Simulation summary

Formula, Symmetry, System, Method, Result
orthorhombic Pd₂GeSi, "Pmc2₁, no. 26", +3% biaxial strain in the (001) plane, DFT (PBEsol), longest Si bond length in the first coordination shell 2.879 Å; out-of-plane strain normal to (001) -2.538 %
monoclinic TaVSi₄, "P2, no. 3", +1% biaxial strain in the (100) plane, DFT-LDA, longest Si bond length in the first coordination shell 3.243 Å; out-of-plane strain normal to (100) -0.400 %
orthorhombic ScNbSi₂, "Pmn2₁, no. 31", +1.2% biaxial strain in the (010) plane, DFT (PBEsol), longest Si bond length in the first coordination shell 2.925 Å; out-of-plane strain normal to (010) -0.972 %
CoPd3Si4, Pm, +1.2% biaxial strain in the (001) plane, DFT (PBEsol), longest Si bond length in the first coordination shell 2.901 Å; out-of-plane strain normal to (001) -1.197 %